Simulation summary

bare (-111) surface of monoclinic ZrO2, surface Zr atom (bonded to 6 O, and to F of the adsorbate; 0.8 Å below the adsorbate-free surface's top heavy atom; one of 2 alike) beside reacted hexafluorobutadiene (split into C4F4 (on O and Zr) and 2 × F (on Zr)), adsorbate coverage of 0.75 per nm² by r2SCAN ΔSCF on r2SCAN+rVV10 geometries (remark: its lab check passed, but had no case like this; other products may be lower; less sure for a transition metal in a compound) => Zr 3d5/2 CLS relative to the substrate component 0.23 eV, Zr 3d5/2 initial-state shift vs. the substrate line -0.02 eV, final-state (screening) contribution to the Zr 3d5/2 binding energy shift from the substrate line 0.25 eV